[HISS] La2CoPtO6 (P21/c), (010) surface, 11.6 Å film: largest spin moment on one atom = 3.036 μB
[MACE-MPA-0+D3(BJ) (machine-learned potential)] orthorhombic ordered Mg₀.₄Cd₀.₄Zn₀.₂S (Imm2) (remark: without LO-TO splitting): highest zone-center phonon frequency = 392 cm-1
[r2SCAN+D3(BJ)] triclinic Zn₁₀Cu₂Mg (P-1), neutral magnesium-on-copper antisite defect, 26-atom simulation cell, with respect to the elemental phases (remark: doubtful: it includes the strain energy of another functional's geometry): formation energy = 0.6 eV
[r2SCAN+rVV10] Mg2Cd2S3Te (R3m), (11-20) surface, 10.5 Å film: ionization energy = 5.8 eV